First-principles data

| Formula | Space group | Theory | Result |
|---|---|---|---|
| GaNi₇ | P-6m2 | DFT-r2SCAN | shortest Ni–Ni bond length 2.43 Å; shortest Ni–Ga bond length 2.48 Å |
| C₁₂H₁₆N₃O₂ | C2/c | r2SCAN+rVV10 | shortest C–H bond length 1.08 Å; shortest O–N bond length 1.27 Å; shortest C–N bond length 1.34 Å; shortest C–C bond length 1.39 Å |
| NiZr₄ | P-1 | DFT-r2SCAN | shortest Zr–Ni bond length 2.53 Å; shortest Zr–Zr bond length 2.86 Å |
| Sn₄Ca₄Ba₃ | Immm | DFT-r2SCAN | shortest Sn–Sn bond length 3.04 Å; shortest Ca–Sn bond length 3.21 Å; shortest Ba–Sn bond length 3.65 Å |
| Mg₁₄CuCaO₁₆ | Pmmm | r2SCAN+U | shortest Mg–O bond length 2.00 Å; shortest Cu–O bond length 2.04 Å; shortest Ca–O bond length 2.14 Å |
| LiAgOsBr6 | P-31c | r2SCAN+rVV10 | shortest Os–Br bond length 2.49 Å; shortest Li–Br bond length 2.65 Å; shortest Ag–Br bond length 2.83 Å |
| Pd₃Gd₇ | P6₃mc | DFT-r2SCAN | shortest Gd–Pd bond length 2.89 Å |
| GdNH₃Br₃ | P-1 | r2SCAN+rVV10 | shortest N–H bond length 1.02 Å; shortest Gd–N bond length 2.45 Å; shortest H–Br bond length 2.48 Å; shortest Gd–Br bond length 2.73 Å |